- Ru3Co5Si8 (space group R3, no. 146): DFT-r2SCAN density of states N(E) averaged over approximately E_F ± 0.4 eV 0.301 states/eV per atom, spin polarisation in the vicinity of the Fermi level -31.15 %, maximum atom-resolved spin moment 0.912 Bohr magnetons
- ordered Y6Si0.5Ge0.5Te3Se2 (space group C2/m, no. 12): DFT-PBEsol cell volume per atom 25.8 A^3/atom